PET-OMat-S (machine-learned potential) gives TaCo2B4 (space group Immm) a formation energy per atom of -0.50 eV/atom.

DFT-PBEsol predicts that Cs4ZnP2 (space group R-3m) has a formation energy per atom of -0.39 eV/atom.

DFT-r2SCAN gives Cs2Sn2Br4ClI (space group Amm2) a formation energy per atom of -1.45 eV/atom.

DFT-PBEsol predicts that HfSc3Ni2 (space group Fmm2) has a formation energy per atom of -0.28 eV/atom.

DFT-HSE06 predicts that CsZnAlF6 (space group P312) (remark: doubtful: it includes the strain energy of another functional's geometry) has a formation energy per atom of -3.18 eV/atom.

DFT-HSE06 predicts that HgZn4Se3Te2 (space group R3m) (remark: doubtful: it includes the strain energy of another functional's geometry) has a formation energy per atom of -0.64 eV/atom.

RPA@r²SCAN gives YZr2N3 (space group I4/mmm) a formation energy per atom of -1.85 eV/atom.

PET-OMAD-S (machine-learned potential) gives NaLiS (space group P4/nmm) a formation energy per atom of -1.23 eV/atom.

DFT (LDA) gives BaSrScSbO6 (space group F-43m) a formation energy per atom of -3.11 eV/atom.

PBEsol+D3(BJ) gives InAl4N2Sb3 (space group R3m) (remark: doubtful: it includes the strain energy of another functional's geometry) a formation energy per atom of 0.02 eV/atom.

TM gives TaNbC2 (space group Pmmn) a formation energy per atom of -0.70 eV/atom.

r²SCAN+rVV10 predicts that TaTiSn2C4 (space group P3m1) has a formation energy per atom of 0.30 eV/atom.

PET-OMAD-S (machine-learned potential) gives ScInAl2N4 (space group P2/m) a formation energy per atom of -1.07 eV/atom.

OFR2 gives Nb5Zn (space group P-62m) a formation energy per atom of 0.21 eV/atom.

r²SCAN+D3(BJ)-ATM gives MgLa2O4 (space group Imma) a formation energy per atom of -3.33 eV/atom.

DFT-PBEsol predicts that HfTiN2O (space group I4mm) has a formation energy per atom of -2.11 eV/atom.

DFT-PBEsol gives Be2Si2PSb3 (space group C2) a formation energy per atom of 0.00 eV/atom.

DFT-r2SCAN gives Na2SrSnI6 (space group R3) a formation energy per atom of -1.46 eV/atom.

r²SCAN-L predicts that LaY2Si6 (space group R-3m) has a formation energy per atom of -0.51 eV/atom.

revTPSS gives ScZrNi2 (space group Amm2) (remark: doubtful: it includes the strain energy of another functional's geometry) a formation energy per atom of -0.43 eV/atom.

PET-OMat-S (machine-learned potential) predicts that Li2SnGeTe4 (space group Fmm2) has a formation energy per atom of -0.45 eV/atom.

DFT-HSE06 predicts that In3Ga2Al2As7 (space group I-4m2) has a formation energy per atom of -0.45 eV/atom.

DFT-r2SCAN predicts that Y2Zn2NiPtGe4 (space group C222) has a formation energy per atom of -0.67 eV/atom.

DFT-PBEsol predicts that Mn2CSb (space group P6_3/mmc) has a formation energy per atom of 0.07 eV/atom.

optB88-vdW predicts that Sr2MnPbTe4 (space group P2/m) (remark: doubtful: it includes the strain energy of another functional's geometry) has a formation energy per atom of -0.95 eV/atom.

DFT-PBEsol gives Cu3Ag3O2 (space group P1) a formation energy per atom of -0.11 eV/atom.

rMS-RPBEl gives Ge3C (space group R3m) (remark: doubtful: it includes the strain energy of another functional's geometry) a formation energy per atom of 0.55 eV/atom.

SCAN gives CdHg5S4Te2 (space group P3m1) (remark: doubtful: it includes the strain energy of another functional's geometry) a formation energy per atom of -0.23 eV/atom.

PET-OMAD-S (machine-learned potential) gives CdHgZn3S5 (space group Imm2) a formation energy per atom of -0.65 eV/atom.

r²SCAN+SOC gives Ga2B2N2SbAs (space group Cm) a formation energy per atom of -0.11 eV/atom.

vdW-DF2 gives TaGeSi (space group P4/mmm) a formation energy per atom of 0.12 eV/atom.

DFT-PBEsol predicts that Ag2CdGeSe2Te2 (space group Fmm2) has a formation energy per atom of -0.17 eV/atom.